| Formula | Case | Theory | Remark | Result |
|---|---|---|---|---|
| pristine Ru(0001) | reaction HfCpCl3 → Hf(C5H5)Cl2* + Cl* (HfCpCl3 = trichloro(cyclopentadienyl)hafnium) at a full inhibitor layer of bis(dimethylamino)dimethylsilane (bound by SiMe2(NMe2)2 → SiC6H17N2* + ½ H2; 1.9 per nm²), less one molecule per cell,, cell footprint 1.57 nm², gas pressure set to 10 Pa | transition-state theory on r2SCAN+rVV10 | not checked against measurements; with estimated vibrations | Arrhenius activation energy E_a with the adsorbed state as initial state, T = 250 °C 0.27 eV; log10(A / s⁻¹) for the reaction from the adsorbed state at 250 °C 13.1; log10 of the first-order rate constant for reaction of the adsorbed species, in s⁻¹, at 250 °C 10.5; log10(k_−1/s⁻¹) for the reverse step at 250 °C 9.3; log10 of forward reaction events per site per second at 250 °C, disregarding the reverse reaction 4.1 |
| InCl3 on mono-H-terminated Si(100)-(2×1), both dimer atoms carrying one H each | coverage 0.85 per nm², reacted: 1 of its Cl on 1 Si, its In on 1 Si, inserted into a surface bond, and in the surface 1 Si-Si bond opened | r2SCAN+rVV10 | not checked against measurements; counts from the monomer, though the vapour can be largely dimers; other products may be lower | reactive adsorption energy from the gas (negative if exothermic) -0.96 eV |
| Al-doped monoclinic HfO2 (P21/c) with Al on 12.5% of cation sites and charge-compensating vacancies on 3.12% of O sites | film constrained in plane to the (111) net of the polar phase, biaxially strained by 0%, own lowest-energy orientation, alloy modeled by one Hf28Al4O62 SQS | DFT-PBEsol | not checked against measurements | smallest pseudocubic lattice constant 5.037 Å; intermediate-length cell edge in the pseudocubic setting 5.111 Å; long-axis lattice parameter of the pseudocubic cell 5.364 Å |
| the bcc Mo(110) / 4 atomic planes of bcc Ta(110) / fcc Cu(111) junction | listed from the bottom up, matched at 7:7:9 surface cells, strained by up to 3.9%, each crystal's close-packed rows turned from the last one's by 0° then 6° | DFT-PBEsol | the same calculation in r2SCAN missed its lab check; an idealized interface | work of adhesion (between the lower Mo and the Ta) 6.08 J/m²; adhesion energy of the Ta/upper Cu interface 3.77 J m-2 |
| clean cobalt (0001) surface | ordered monolayer of the sulfonic acid C12H26O3S (R-SO3H → RSO3* + ½ H2, R = dodecyl), grafting density 3.81 molecules/nm², 1 per simulation cell | rev-vdW-DF2 | not checked against measurements | energy change per molecule on reaction of the gas with the uncoated surface (negative if energy is released) -2.14 eV; monolayer formation energy per unit area from the uncoated surface and the gas (negative if favourable) -8.1 eV/nm²; work function of the unfunctionalized surface 5.22 eV |
| pristine Cu(111) | inhibitor layer of 1,2-ethanedithiol (bound by ethanedithiol → C2H5S2* + ½ H2), 1.48 nm² supercell | rev-vdW-DF2//r2SCAN+rVV10 | r2SCAN+rVV10 missed its lab check on layers' densities and losses | stepwise reaction energy per added molecule for a coverage increase from 4 to 4.7 molecules/nm² -1.14 eV; stepwise reaction energy per added molecule for a coverage increase from 4.7 to 5.4 molecules/nm² -0.91 eV; stepwise reaction energy per added molecule for a coverage increase from 5.4 to 6.1 molecules/nm² -1.28 eV; stepwise reaction energy per added molecule for a coverage increase from 6.1 to 6.7 molecules/nm² 1.07 eV |
| β-Si3N4(0001), surface coverage 6.0 NH2 nm⁻² and 6.0 NH nm⁻² | reaction N-H* + AlCl3 → N-AlCl2* + HCl (first ligand exchange), 1.50 nm² surface cell | r2SCAN+rVV10 | - | change in zero-point energy on adsorption, before reaction 0.03 eV; zero-point energy correction to the reaction energy from the separated reactants to the separated products -0.13 eV |
| bare amorphous HfO2 surface | reaction Hf* + 2 AlCl3(g) → [2 Al in Hf's place, with 2 Cl adsorbed]* + HfCl4(g) at a top Hf atom (originally bonded to 5 O), 1.19 nm² surface cell | HSE06-D3(BJ)//r2SCAN+rVV10 | not checked against measurements; one patch of a glass that a learned potential made; the new atom lies far from the old one's site | reaction energy of the conversion -4.02 eV |